Crystal & Symmetry & Case & Functional & Remark & Result \\
\hline
ZrTi$_3$O$_8$ & P$\bar{4}$m2 & -1.5% axial strain in the [001] direction & PET-MAD-S 1.6 (machine-learned potential) & - & strain-induced change in total energy 1.043 meV atom⁻¹; uniaxial stress (+ tensile, − compressive) -1.876 GPa \\
GeF2 & Pnma & +1.5% uniaxial strain along [010] & rev-vdW-DF2 & - & strain-induced change in total energy 0.253 meV atom⁻¹; uniaxial stress (+ tensile, − compressive) 0.660 GPa \\
BaSrAu$_{10}$ & P6/mmm & +1.6% axial strain in the [0001] direction & LDA & doubtful: it includes the strain energy of another functional's geometry & strain-induced change in total energy 4.668 meV atom⁻¹ \\
Hf$_2$Zr$_2$N$_3$ & R3m & (0001) plane strained biaxially by +0.8% & PET-OMat-S (machine-learned potential) & - & strain-induced change in total energy 2.308 meV atom⁻¹; average in-plane normal stress (+ tensile, − compressive) 3.308 GPa \\
FeNiB$_2$ & I$\bar{4}$m2 & -3.6% equibiaxial strain in (001), other strain components zero & PET-OMat-S (machine-learned potential) & - & strain-induced change in total energy 40.27 meV atom⁻¹; average in-plane normal stress (+ tensile, − compressive) -24.99 GPa \\
RbMg$_2$AsSe & I$\bar{4}$m2 & (001) plane strained biaxially by -0.5% & PBEsol+D3 & - & strain-induced change in total energy 0.329 meV atom⁻¹; average in-plane normal stress (+ tensile, − compressive) -0.347 GPa \\
Tl5Te3 & I4/mcm & -1% biaxial strain in the (100) plane & PET-OMat-S (machine-learned potential) & - & strain-induced change in total energy 0.855 meV atom⁻¹; average in-plane normal stress (+ tensile, − compressive) -0.435 GPa \\
FePd$_6$Au & P4/mmm & (110) plane strained biaxially by +1.5% & EAM (force field) & - & strain-induced change in total energy 5.015 meV atom⁻¹; average in-plane normal stress (+ tensile, − compressive) 3.609 GPa \\
In3NPAs & P3m1 & +4.5% biaxial strain in the (0001) plane, other dimensions held & PET-OMAD-S (machine-learned potential) & - & strain-induced change in total energy 40.83 meV atom⁻¹; average in-plane normal stress (+ tensile, − compressive) 5.808 GPa \\
TiPtSiGe & Pmc2$_1$ & (001) plane strained biaxially by +4.5% & PET-OMAD-S (machine-learned potential) & doubtful: it relaxed to a cell whose proportions differ from the given one's by over 8% & strain-induced change in total energy 29.91 meV atom⁻¹; average in-plane normal stress (+ tensile, − compressive) 6.297 GPa \\
Ge3Si3N8 & Cc & +1% biaxial strain in the (001) plane & PBEsol & - & strain-induced change in total energy 2.780 meV atom⁻¹; average in-plane normal stress (+ tensile, − compressive) 4.034 GPa \\
ScGe$_2$SbTe$_5$ & P3m1 & +3.6% axial strain in the [11$\bar{2}$0] direction & rev-vdW-DF2 & - & strain-induced change in total energy 6.763 meV atom⁻¹; uniaxial stress (+ tensile, − compressive) 2.064 GPa \\
CuPt-ordered GaAlAs$_2$ & - & +3.6% axial strain in the [0001] direction & PBE & - & strain-induced change in total energy 11.01 meV atom⁻¹; uniaxial stress (+ tensile, − compressive) 4.164 GPa \\
3C-SiC & - & (110) plane strained biaxially by +1.5% & GFN1-xTB (tight binding) & - & strain-induced change in total energy 7.181 meV atom⁻¹; average in-plane normal stress (+ tensile, − compressive) 6.666 GPa \\
2H-WSe$_2$ & - & -4.5% [0001] uniaxial strain, lateral dimensions fixed & GFN1-xTB (tight binding) & - & strain-induced change in total energy 12.54 meV atom⁻¹; uniaxial stress (+ tensile, − compressive) -5.572 GPa \\
Cs$_2$AgScCl$_6$ & P4/mmm & (001) plane strained biaxially by +1.5% & PBEsol & - & strain-induced change in total energy 2.721 meV atom⁻¹; average in-plane normal stress (+ tensile, − compressive) 0.973 GPa \\